First-principles data

Calculations on the C self-interstitial in 4H-silicon carbide (4H polytype, charge -1, spin 1/2, about Cs symmetry, nucleus: C with 1 C at 1.43 Å and 2 Si at 1.78 Å, with the most spin) with PBEsol on HSE06 geometries yield a ¹³C Fermi contact term a of 37.0 MHz, a dipolar ¹³C hyperfine coupling constant T (A∥ = a_iso + 2T) of 50.7 MHz and a net spin within the atom's Voronoi cell of 0.528 electrons.